Simulation summary

1. Mg3Se2S (P-3m1): the study of doping limits (r²SCAN+rVV10, against HSE06's band edges) p-type pinning energy relative to the VBM -0.14 eV, depth of the n-type pinning level below the bottom of the conduction band -0.14 eV
2. MoCa2O5 (C2): the study of doping limits (r²SCAN, against HSE06's band edges) p-type pinning energy relative to the VBM 1.63 eV
3. ZnMg8N6 (P-1): the study of doping limits (r²SCAN, against HSE06's band edges) p-type pinning energy relative to the VBM 1.47 eV, depth of the n-type pinning level below the bottom of the conduction band -0.07 eV
4. CuAu-ordered InCuTe2: the study of doping limits (r²SCAN, against HSE06's band edges) p-type pinning energy relative to the VBM -0.21 eV, depth of the n-type pinning level below the bottom of the conduction band 0.029 eV
5. HfTeO5 (P2_1/c): the study of doping limits (r²SCAN, against HSE06's band edges) p-type pinning energy relative to the VBM 1.34 eV
6. CdSnO3 (Pnma): the study of doping limits (r²SCAN, against HSE06's band edges) p-type pinning energy relative to the VBM 1.67 eV, depth of the n-type pinning level below the bottom of the conduction band -1.39 eV
7. GaCdAgTe3 (I-42d): the study of doping limits (r²SCAN+rVV10, against HSE06's band edges) p-type pinning energy relative to the VBM 0.20 eV, depth of the n-type pinning level below the bottom of the conduction band 0.348 eV
8. Ag2Tl2GeTe4 (Fmm2): the study of doping limits (r²SCAN, against HSE06's band edges) p-type pinning energy relative to the VBM 0.27 eV